First-principles data

DFT (LDA) predicts that ordered ZrPdCuGa0.5Al0.5 in P-4m2 has a density of states within about 0.4 eV of the Fermi level of 0.422 states/eV per atom.

DFT-PBEsol gives VFeRh14 in P4/mmm a density of states within about 0.4 eV of the Fermi level of 1.195 states/eV per atom, a spin polarisation near the Fermi level of 3.64 % and a largest spin moment on one atom of 2.811 μB.

DFT-r2SCAN gives Y3CuO(100) surface in Cmcm (3.6 Å film) a density of states within about 0.4 eV of the Fermi level of 0.749 states/eV per atom.

DFT-HSE06 gives Ba3Pd3Cu in C2/m a density of states within about 0.4 eV of the Fermi level of 0.301 states/eV per atom.

DFT (LDA) gives a neutral Y-on-Zn antisite (Y_Zn) in Y3Zn2Ga in P4/mmm (24-atom cell) a density of states within about 0.4 eV of the Fermi level of 0.971 states/eV per atom.

DFT-r2SCAN gives SrMgAl2Si2 in P-3m1 a density of states within about 0.4 eV of the Fermi level of 0.277 states/eV per atom and an energy of mixing from SrMgSi4 and SrMgAl4 in the P6/mmm structure of -116.5 meV/atom.

DFT-r2SCAN predicts that Ti3AlC in Cmcm has a density of states within about 0.4 eV of the Fermi level of 0.621 states/eV per atom.

TM predicts that an O atom occupying a N lattice site (O_N) (site 2 of 3) in Ti4V2C3N3 in P3m1 (11.1% O) has a density of states within about 0.4 eV of the Fermi level of 0.416 states/eV per atom.

r2SCAN+SOC predicts that a Ge atom occupying a C lattice site (Ge_C) in Ti4InSiC2 in P-6m2 (1 in 8) has a density of states within about 0.4 eV of the Fermi level of 0.413 states/eV per atom.

r2SCAN-L gives Ni4Al in C2/m a density of states within about 0.4 eV of the Fermi level of 1.308 states/eV per atom.

DFT-HSE06 predicts that Hf substituting for Mo (next to 1 Mo, 3 Ta and 4 W) in Ta2W3Mo4 in P-3m1 (1 in 16) has a density of states within about 0.4 eV of the Fermi level of 0.346 states/eV per atom.

r2SCAN+rVV10 predicts that a Mn atom occupying a Co lattice site (Mn_Co) (next to 4 B, 2 Co and 9 Ni) in FeCo4Ni3B4 in Amm2 (1 in 12) has a density of states within about 0.4 eV of the Fermi level of 0.580 states/eV per atom, a spin polarisation near the Fermi level of -50.31 %, a net spin moment of the cell of 27.71 μB and a largest spin moment on one atom of 3.197 μB.